Computed values

Task: estimate the r²SCAN result for ThGa (Cmcm) (on the lattice of ThAl).
Answer: bulk modulus B_0 68 GPa

Q: What does PET-OMat-S (machine-learned potential) give for orthorhombic Ta3SbSe16I2 (F222, no. 22)?
A: The bulk modulus B_0 is 15 GPa.

Q: What does PET-OMat-S (machine-learned potential) give for tetragonal Al3AsSb2 (I-4m2, no. 119)?
A: The bulk modulus B_0 is 54 GPa.

Task: estimate the PBE+D3(BJ) result for zincblende BP (F-43m, no. 216).
Answer: bulk modulus B_0 170 GPa
Experiment gives BP (F-43m) a bulk modulus of 169 GPa.

Task: estimate the GGA-PBE result for PdCd3 (Pm-3m).
Answer: bulk modulus B_0 83 GPa

Task: estimate the SevenNet-0 (machine-learned potential) result for tetragonal scandium barium bismuth oxide ScBa2BiO6 (P4/mmm, no. 123).
Answer: bulk modulus B_0 109 GPa

Q: What does GGA-PBE give for cubic Sb (Pm-3m, no. 221)?
A: The bulk modulus B_0 is 56 GPa.
Measurements on Sb (R-3m) find a bulk modulus of 42 GPa (298 K).

Q: What does PET-MAD-S 1.6 (machine-learned potential) give for rocksalt ZnTe?
A: The bulk modulus B_0 is 55 GPa.
Experiment gives ZnTe (zincblende, F-43m) a bulk modulus of 51 GPa.